Calculated properties

crystal & symmetry & system & method & result \\
\hline
monoclinic NbPtS₃Te & Pm & - & rVV10 & volume 21.5 Å³ per atom \\
TiNbC & R3m & neutral Ti vacancy (site 2 of 2), 24-atom cell, from the pure elements & r²SCAN & formation energy 4.53 eV \\
RuCu3Zn4 & P4/mmm & Al substituting for Zn, 1 in 16 & HSE & substitution energy -0.61 eV \\
L12 PdCu₃ & - & Mg incorporated on the Pd sublattice, 1 in 8 & r²SCAN & lattice constant a 3.677 Å; mean distance from the doped site to its 12 nearest neighbours 2.614 Å; change in volume per atom 0.405 % \\